Simulation summary

Mo at the Σ3 (111)[1-10] symmetric tilt grain boundary in fcc Cu (one solute atom per 0.66 nm²) was studied in RPBE (remark: only its sign in r2SCAN was checked against measurements), where its change in ideal work of separation per segregant atom, Rice-Wang thermodynamic model, segregant at its most favourable site on either fracture surface (negative if embrittling) equals 0.04 eV. H interstitial solute at the Sigma 5 (210) symmetric tilt grain boundary with tilt axis [001] in CsCl-type NiAl (1 solute atom per 0.73 nm²) was studied in RPBE (remark: not checked against measurements), where its change in ideal work of separation per segregant atom, Rice-Wang thermodynamic model, segregant at its most favourable site on either fracture surface (negative if embrittling) equals -0.69 eV.